DFT results

When Pb substituting for Sn in MgSnBi2 (space group I-42d) (10% Pb) is calculated with PBEsol, the calculated occupied-unoccupied gap is 0.000 eV.

When a substitutional barium impurity at the lanthanum site (Ba_La) (13-fold site) in La6CoTe2 (space group #157) (1 in 18) is calculated with r²SCAN+SOC (remark: doubtful: it includes the strain energy of another functional's geometry), the substitutional energy is 0.38 eV.

When Ti5WCo4 (space group #123) is calculated with PBEsol (remark: without LO-TO splitting), the highest phonon wavenumber at q = 0 (without LO–TO splitting) is 340 cm^-1.

When a substitutional antimony impurity at the germanium site (Sb_Ge) in Sr2Rh5Ge4 (space group #69) (1 in 12) is calculated with r²SCAN+SOC, the density of states N(E) averaged over approximately EF ± 0.4 eV is 0.362 states/eV per atom.

When a substitutional nickel impurity at the zinc site (Ni_Zn) in ZnO (space group #108) (1 in 16) is calculated with DD-r²SCANH, the calculated widest band gap in the vicinity of the Fermi level is 3.422 eV, the calculated occupied-unoccupied gap is 3.422 eV, the total spin magnetic moment of the cell is 2 μB and the largest on-site spin moment is 1.744 μB. As measured, undoped ZnO (wurtzite, P63mc) has a band gap of 3.44 eV (low temperature).

When a substitutional gold impurity at the mercury site (Au_Hg) (site 1 of 2) in Hg3ZrS2Cl6 (space group #14) (1 in 6) is calculated with LDA (remark: doubtful), the total spin magnetic moment of the cell is 0.000 μB and the largest on-site spin moment is 0.000 μB.

When PdPtCo2Ge2 (space group #99) is calculated with r2SCAN, the density of states N(E) averaged over approximately EF ± 0.4 eV is 0.601 states/eV per atom, the spin polarisation near the Fermi level is -68.22 % and the largest on-site spin moment is 1.109 μB.

We ran r2SCAN on a substitutional indium impurity at the silver site (In_Ag) in AgCu6 (space group #148) (1 in 4) and found that its a-axis length is 6.875 Å, its cell length c is 6.382 Å, its mean distance between the dopant and its 12 nearest neighbours is 2.652 Å and its change in cell volume per atom is 1.060 %.

When Zn2Sn2SiGeO10 (space group #5) is calculated with PBEsol, the mean atomic volume is 12.8 Å³/atom.

When the neutral carbon interstitial (C_i) in Sr2NiCuAs2 (space group #187) (24-atom cell) is calculated with rVV10 (remark: doubtful), the density of states N(E) averaged over approximately EF ± 0.4 eV is 0.358 states/eV per atom.

When In substituting for Cd (site 1 of 3) in Cd3HgZn2S6 (space group P3m1) (1 in 12) is calculated with r2SCAN, the a-axis length is 4.036 Å, the cell length c is 20.09 Å, the mean distance between the dopant and its 4 nearest neighbours is 2.524 Å and the change in cell volume per atom is 0.702 %.

When CuI2Cl (space group P21/m) is calculated with PBEsol, the mean atomic volume is 29.2 Å³/atom.